Calculated properties

Calculations on Sc2PdPt [Amm2] with r²SCAN yield a width of the hyperbolic range of photon energy of 0.00 eV, a chroma C* of 4, a lightness L* of 76, a redness a* of -1, a yellowness b* of 4 and a least plasma energy over polarisations of 3.37 eV. With r2SCAN+rVV10, we obtain for MgIr2Al2 [I4/mmm] a width of the hyperbolic range of photon energy of 0.00 eV, a chroma C* of 3, a lightness L* of 73, a redness a* of -1, a yellowness b* of -3 and a least plasma energy over polarisations of 1.32 eV. Calculations on NiHgIn4 [Cmmm] with r²SCAN yield a width of the hyperbolic range of photon energy of 0.07 eV, a chroma C* of 2, a lightness L* of 86, a redness a* of 2, a yellowness b* of 0.00 and a least plasma energy over polarisations of 3.07 eV. With r²SCAN, we obtain for Ba2GaGe3 [P-6m2] a width of the hyperbolic range of photon energy of 0.01 eV, a chroma C* of 4, a lightness L* of 69, a redness a* of -4, a yellowness b* of -1 and a least plasma energy over polarisations of 2.06 eV. With r²SCAN, we obtain for BaMg3In [I4mm] a width of the hyperbolic range of photon energy of 0.00 eV, a chroma C* of 6, a lightness L* of 80, a redness a* of 5, a yellowness b* of -1 and a least plasma energy over polarisations of 3.71 eV. Calculations on Li3Ge [R-3m] with r²SCAN yield a width of the hyperbolic range of photon energy of 0.33 eV, a chroma C* of 10, a lightness L* of 67, a redness a* of 8, a yellowness b* of 6 and a least plasma energy over polarisations of 1.49 eV. Calculations on YAsSe [Pnma] with r²SCAN yield a width of the hyperbolic range of photon energy of 0.00 eV, a chroma C* of 10, a lightness L* of 72, a redness a* of -1, a yellowness b* of 10 and a share of sunlight that a flat surface absorbs of 56 %. Calculations on Mg2ZnIn [Fm-3m] with r²SCAN yield a width of the hyperbolic range of photon energy of 0.00 eV, a lightness L* of 88 and a least plasma energy over polarisations of 8.94 eV. Calculations on Zr2Se2S [C2/m] with r²SCAN yield a width of the hyperbolic range of photon energy of 0.00 eV, a chroma C* of 9, a lightness L* of 55, a redness a* of 9, a yellowness b* of 0.00 and a least plasma energy over polarisations of 2.97 eV. Calculations on Th2O2Te3 [P4mm] with r2SCAN+rVV10 yield a width of the hyperbolic range of photon energy of 1.47 eV, a chroma C* of 4, a lightness L* of 59, a redness a* of 1, a yellowness b* of -4 and a least plasma energy over polarisations of 0.32 eV. Calculations on BaPtGa3 [I4mm] with r2SCAN+rVV10 yield a width of the hyperbolic range of photon energy of 0.00 eV, a chroma C* of 13, a lightness L* of 85, a redness a* of -3, a yellowness b* of 13 and a least plasma energy over polarisations of 4.16 eV. Calculations on Mg2Pd [Pnma] with r²SCAN yield a width of the hyperbolic range of photon energy of 0.00 eV, a chroma C* of 13, a lightness L* of 90, a redness a* of -2, a yellowness b* of 13 and a least plasma energy over polarisations of 5.79 eV. With r2SCAN+rVV10, we obtain for BaMgSn [P4/nmm] a width of the hyperbolic range of photon energy of 0.00 eV, a chroma C* of 5, a lightness L* of 76, a redness a* of 0.00, a yellowness b* of 5 and a share of sunlight that a flat surface absorbs of 55 %. With r2SCAN+rVV10, we obtain for thorium monotelluride [Fm-3m] a width of the hyperbolic range of photon energy of 0.00 eV, a chroma C* of 17, a lightness L* of 69, a redness a* of 16, a yellowness b* of 6 and a least plasma energy over polarisations of 5.30 eV. Calculations on BaPtAs [P2_13] with r²SCAN yield a width of the hyperbolic range of photon energy of 0.00 eV, a chroma C* of 1, a lightness L* of 69, a redness a* of 1, a yellowness b* of 1 and a least plasma energy over polarisations of 1.52 eV. With r²SCAN, we obtain for Zr2Ag [I4/mmm] a width of the hyperbolic range of photon energy of 0.00 eV, a chroma C* of 4, a lightness L* of 80, a redness a* of 1, a yellowness b* of -4 and a least plasma energy over polarisations of 3.74 eV. Calculations on SrC6H [R3m] with r2SCAN+rVV10 yield a width of the hyperbolic range of photon energy of 1.29 eV, a chroma C* of 51, a lightness L* of 65, a redness a* of 3, a yellowness b* of 51 and a least plasma energy over polarisations of 1.33 eV. With r2SCAN+rVV10, we obtain for Sr2PtAgP2 [Pmma] a width of the hyperbolic range of photon energy of 0.42 eV, a chroma C* of 7, a lightness L* of 70, a redness a* of 1, a yellowness b* of 7 and a least plasma energy over polarisations of 0.54 eV. With r²SCAN, we obtain for AuSnSb [P2_13] a width of the hyperbolic range of photon energy of 0.00 eV, a chroma C* of 0.00, a lightness L* of 85, a redness a* of 0.00, a yellowness b* of 0.00 and a least plasma energy over polarisations of 3.11 eV. With r²SCAN, we obtain for BaMgNi4P4 [P4/mmm] a width of the hyperbolic range of photon energy of 0.00 eV, a chroma C* of 10, a lightness L* of 66, a redness a* of 10, a yellowness b* of -3 and a least plasma energy over polarisations of 2.56 eV. With r²SCAN, we obtain for CrB-type CaSi [Cmcm] a width of the hyperbolic range of photon energy of 0.00 eV, a chroma C* of 6, a lightness L* of 69, a redness a* of -5, a yellowness b* of -3 and a least plasma energy over polarisations of 1.91 eV. Calculations on Ca2Au3 [I4/mmm] with r²SCAN yield a width of the hyperbolic range of photon energy of 0.00 eV, a chroma C* of 7, a lightness L* of 83, a redness a* of -1, a yellowness b* of 7 and a least plasma energy over polarisations of 3.80 eV. Calculations on Y2TiAl3 [R-3m] with r²SCAN yield a width of the hyperbolic range of photon energy of 0.00 eV, a chroma C* of 3, a lightness L* of 78, a redness a* of 1, a yellowness b* of 3 and a least plasma energy over polarisations of 1.50 eV. Calculations on Li2PdGe [F-43m] with r²SCAN yield a width of the hyperbolic range of photon energy of 0.00 eV, a chroma C* of 35, a lightness L* of 93, a redness a* of -6, a yellowness b* of 34 and a least plasma energy over polarisations of 7.45 eV.